ωB97M-V//r2SCAN+rVV10 with a CCSD(T) cluster correction predicts that the etch step (*O)3Si(OH) + HBr(g) → (*O)3SiBr + H2O(g) (HBr replacing OH) on α-cristobalite SiO2(101) with 4.9 Q3 silanols per nm² (1.63 nm² cell) (remark: not checked against measurements) has a binding energy of the reactant on the surface before reaction (negative if bound) of -0.26 eV, a ΔE (separated reactants → separated products) of 0.39 eV, a reaction energy to the adsorbed products, referenced to the separated reactants, excluding desorption of -0.18 eV and an energy of the desorbed gaseous product relative to its adsorbed state of 0.57 eV.
r2SCAN+rVV10 gives the reaction N-H* + SiH(NMe2)3 → N-SiH(NMe2)2* + HNMe2 (first ligand exchange) on NH2/H-terminated Si(100)-(2×1) (one of each per dimer, all NH2 on the same side of the dimer row) (1.18 nm² cell) (remark: not checked against measurements) a reactant Ead (negative for exothermic adsorption) of -0.64 eV, a reaction energy with reactants and products at infinite separation of -0.44 eV, an E(separated products) − E(separated reactants) at the best site found of -0.50 eV, a ΔE_rxn from separated reactants to products still adsorbed on the surface of -0.75 eV and an energy change on desorption of the product molecule (adsorbed → gas) of 0.31 eV.